{"formula": "Cu2Sb-type AlGeMn", "sg": "#129", "case": "substitutional iron on the aluminum site, 1 of 8 replaced", "xc": "MACE-MPA-0 (machine-learned potential)", "substitution energy E_sub [eV]": 0.95}